r2SCAN+rVV10 run on C16H12N2O3 [P-1] finished: V/N = 9.3 Å3/atom
r2SCAN+U run on LiCrMo2O8 [P-1] finished: V/N = 13.0 Å3/atom
r2SCAN+rVV10 run on Cs2LaUS4 [P2/m] finished: V/N = 31.3 Å3/atom
DFT (r2SCAN) run on Ca3Cu4Ga2 [C2/m] finished: V/N = 19.8 Å3/atom
DFT (r2SCAN) run on TiTa2Nb6 [C2/m] finished: V/N = 17.9 Å3/atom
DFT (r2SCAN) run on PaON [Pnma] finished: V/N = 13.2 Å3/atom
DFT (r2SCAN) run on RhZnIn [Cmcm] finished: V/N = 16.6 Å3/atom
DFT (r2SCAN) run on Y5ScRh6 [Cmmm] finished: V/N = 19.4 Å3/atom
DFT (r2SCAN) run on VMoNi4 [C2/m] finished: V/N = 11.6 Å3/atom
r2SCAN+rVV10 run on HfP2O6F2 [P-3m1] finished: V/N = 13.3 Å3/atom
DFT (r2SCAN) run on MnPd2Au6 [C2/m] finished: V/N = 16.6 Å3/atom
DFT (r2SCAN) run on Hf2V3Rh [R-3m] finished: V/N = 16.1 Å3/atom